bare Ru(0001) versus β-Si3N4(0001) with 6.0 Si-H and 6.0 NH per nm², initial uptake of RuO4 with no inhibitor, precursor at 10 Pa | transition-state theory on optB88-vdW//r²SCAN+rVV10 (no better than guessing on published processes) (remark: r2SCAN+rVV10 missed its lab check on sticking probabilities; first steps on ideal surfaces, not a film's selectivity; this approach missed its lab check on selectivity; uptake on Ru(0001) may be too high) | log10 of the uptake rate on Ru(0001) over that on H-terminated Si3N4 (150 °C) 0.7 | log10 of the uptake rate on Ru(0001) over that on H-terminated Si3N4 (250 °C) 1.1 | log10 of the uptake rate on Ru(0001) over that on H-terminated Si3N4 (350 °C) 1.4